First-principles data

We ran WC on Mn<sub>Al</sub> in B2 cobalt aluminide (Pm-3m) (doped with 12.5% manganese) and found that its average DOS within approximately ±0.4 eV of the Fermi level is 0.512 states/eV per atom, its spin polarization P close to the Fermi level is 38.17 %, its total spin magnetic moment of the cell is 4.883 μ_B and its highest spin moment of any atom is 2.917 μ_B.

We ran HSE06 on Cd<sub>Mg</sub> in La<sub>2</sub>MgY (C2/m) (1 in every 8 substituted) and found that its average DOS within approximately ±0.4 eV of the Fermi level is 1.012 states/eV per atom.

We ran PBEsol on YFeGe (I4/mmm) and found that its average DOS within approximately ±0.4 eV of the Fermi level is 0.706 states/eV per atom, its spin polarization P close to the Fermi level is -17.08 % and its highest spin moment of any atom is 0.385 μ_B.

We ran PBEsol on B<sub>4</sub>Co<sub>6</sub>MnNi (Amm2) and found that its average DOS within approximately ±0.4 eV of the Fermi level is 0.959 states/eV per atom, its spin polarization P close to the Fermi level is -21.13 %, its highest spin moment of any atom is 1.882 μ_B and its ΔH<sub>mix</sub> relative to MnCo<sub>3</sub>B<sub>2</sub> (Fmm2) and NiCo<sub>3</sub>B<sub>2</sub> (Fmm2) is -6.863 meV per atom.

When neutral Vac<sub>La</sub> in AuIn<sub>2</sub>La<sub>3</sub>Mg<sub>3</sub> (P31m) (calculated in a cell of 27 atoms) is calculated with HISS, the average DOS within approximately ±0.4 eV of the Fermi level is 0.690 states/eV per atom.

When Hf<sub>3</sub>Si<sub>2</sub> (P4/mbm) is calculated with AM05, the average DOS within approximately ±0.4 eV of the Fermi level is 0.668 states/eV per atom.

We ran HSEsol on As<sub>Sb</sub> in Ge<sub>2</sub>Nb<sub>5</sub>Sb (Fmmm) (1 in every 4 substituted) and found that its average DOS within approximately ±0.4 eV of the Fermi level is 0.431 states/eV per atom.

We ran r2SCAN on neutral N<sub>C</sub> (next to 6 Mo) in C<sub>2</sub>CrMo<sub>3</sub>N<sub>2</sub> (P3m1) (calculated in a cell of 32 atoms) and found that its average DOS within approximately ±0.4 eV of the Fermi level is 0.376 states/eV per atom.

We ran WC on a neutral La vacancy in LaZrTaN3 (P21/m) (24-atom cell) and found that its average DOS within approximately ±0.4 eV of the Fermi level is 0.348 states/eV per atom.

We ran r²SCAN+SOC on neutral Ti<sub>Sb</sub> in C<sub>2</sub>SbSiTi<sub>4</sub> (P-6m2) (calculated in a cell of 32 atoms) and found that its average DOS within approximately ±0.4 eV of the Fermi level is 0.523 states/eV per atom.

When In10Sn4Bi (I4/m) is calculated with PBEsol, the average DOS within approximately ±0.4 eV of the Fermi level is 0.412 states/eV per atom.

We ran GAM on Pt substituting for Pd (site 2 of 3) in Pd3Cu3In2 (Pmmm) (1 in 12) and found that its average DOS within approximately ±0.4 eV of the Fermi level is 0.321 states/eV per atom.

When AlSb<sub>4</sub>SnZr<sub>10</sub> (C2) is calculated with HSE12s, the average DOS within approximately ±0.4 eV of the Fermi level is 0.570 states/eV per atom.

When Bi<sub>3</sub>Fe<sub>4</sub>LaO<sub>12</sub> (Pm) is calculated with PBEsol (remark: doubtful: the moment doesn't fit the electron count, so bands are partly filled on this k-mesh), the average DOS within approximately ±0.4 eV of the Fermi level is 0.580 states/eV per atom, the spin polarization P close to the Fermi level is -65.46 % and the highest spin moment of any atom is 3.130 μ_B.

When neutral Vac<sub>Al</sub> (site 8 of 9) in Al<sub>9</sub>NiPt<sub>5</sub> (P3m1) (calculated in a cell of 45 atoms) is calculated with PBEsol, the average DOS within approximately ±0.4 eV of the Fermi level is 0.261 states/eV per atom.

We ran r2SCAN on Pd<sub>Ni</sub> in Ga<sub>7</sub>Ni<sub>3</sub> (Im-3m) (1 in every 12 substituted) and found that its average DOS within approximately ±0.4 eV of the Fermi level is 0.243 states/eV per atom.

We ran SCAN+rVV10 on neutral Ag<sub>In</sub> (site 3 of 5) in Ag<sub>3</sub>In<sub>5</sub>Sn (Cm) (calculated in a cell of 27 atoms) and found that its average DOS within approximately ±0.4 eV of the Fermi level is 0.376 states/eV per atom.

We ran v2-sregTM on Co<sub>4</sub>Fe<sub>6</sub>NiPd (P4mm) and found that its average DOS within approximately ±0.4 eV of the Fermi level is 0.771 states/eV per atom, its spin polarization P close to the Fermi level is -65.15 % and its highest spin moment of any atom is 2.912 μ_B.

We ran r²SCAN+rVV10 on Zn<sub>Ga</sub> in Ga<sub>2</sub>MoTi<sub>2</sub> (P4/mbm) (1 in every 12 substituted) and found that its average DOS within approximately ±0.4 eV of the Fermi level is 0.703 states/eV per atom.

When I<sub>Te</sub> in La<sub>3</sub>RuTe (C2/m) (1 in every 6 substituted) is calculated with vdW-DF2 (remark: doubtful: the cells may differ in a second way, such as a distortion that only some of them made, so their differences needn't come from the stated change), the average DOS within approximately ±0.4 eV of the Fermi level is 0.759 states/eV per atom.

We ran HSE06 on Fe<sub>Nb</sub> (site 2 of 2) in C<sub>5</sub>HfNb<sub>2</sub>Si<sub>2</sub> (Cm) (1 in every 6 substituted) and found that its average DOS within approximately ±0.4 eV of the Fermi level is 0.196 states/eV per atom, its spin polarization P close to the Fermi level is -17.79 %, its total spin magnetic moment of the cell is 4.574 μ_B and its highest spin moment of any atom is 3.415 μ_B.

We ran mBEEF on Y<sub>Sc</sub> in MgSc<sub>2</sub>Si<sub>2</sub> (P4/mbm) (1 in every 12 substituted) and found that its average DOS within approximately ±0.4 eV of the Fermi level is 0.335 states/eV per atom.

We ran HSE06 on B<sub>C</sub> in C<sub>2</sub>SeSnV<sub>4</sub> (P-6m2) (1 in every 8 substituted) and found that its average DOS within approximately ±0.4 eV of the Fermi level is 0.381 states/eV per atom.

When Zr substituting for Ca in BaSrCa2Pt (P2/m) (1 in 12) is calculated with r2SCAN, the average DOS within approximately ±0.4 eV of the Fermi level is 0.834 states/eV per atom.

When As<sub>4</sub>HfNbTi<sub>4</sub>Zr<sub>2</sub> (Amm2) is calculated with AM05, the average DOS within approximately ±0.4 eV of the Fermi level is 0.646 states/eV per atom.

When Hg<sub>Al</sub> (4-fold site) in Al<sub>5</sub>Ba<sub>5</sub>Sn (P-6m2) (1 in every 20 substituted) is calculated with HSE06, the average DOS within approximately ±0.4 eV of the Fermi level is 0.286 states/eV per atom.

We ran r²SCAN+SOC on a neutral Sc vacancy in Sc3Ru2In3 (P31m) (24-atom cell) and found that its average DOS within approximately ±0.4 eV of the Fermi level is 0.687 states/eV per atom.

We ran r²SCAN+SOC on Ca<sub>Rb</sub> (10-fold site) in As<sub>2</sub>Rb<sub>3</sub> (C2/c) (1 in every 18 substituted) and found that its average DOS within approximately ±0.4 eV of the Fermi level is 0.734 states/eV per atom.

When Cr<sub>2</sub>O<sub>8</sub>Sr<sub>3</sub> (R-3m) is calculated with r²SCAN-L, the average DOS within approximately ±0.4 eV of the Fermi level is 0.385 states/eV per atom and the spin polarization P close to the Fermi level is 99.97 %.

We ran LAK on Al<sub>3</sub>MoTi<sub>2</sub> (Pm) and found that its average DOS within approximately ±0.4 eV of the Fermi level is 0.658 states/eV per atom.

When BaCa7Pb16 (Pm) is calculated with HISS, the average DOS within approximately ±0.4 eV of the Fermi level is 0.324 states/eV per atom.

When neutral Vac<sub>Al</sub> in AlAu<sub>2</sub>La<sub>2</sub> (P4/mbm) (calculated in a cell of 30 atoms) is calculated with r2SCAN, the average DOS within approximately ±0.4 eV of the Fermi level is 0.689 states/eV per atom.